First-principles data

According to GGA-PBEsol, Co5In2Ni (R3m) (-2% biaxial strain in the (10-10) plane) has an average volume per atom of 12.9 Å3/atom.